| crystal | system | method | remark | energy of the heaped or upright form less the flat-lying form [eV] |
|---|---|---|---|---|
| Mo_3 cluster on TiN(111) with F at 100% of the next-layer N sites | no reaction with the surface | r2SCAN+rVV10 | this method missed its lab check; rests on an intact structure that is metastable against reacting with the surface; an idealized termination | 0.02 |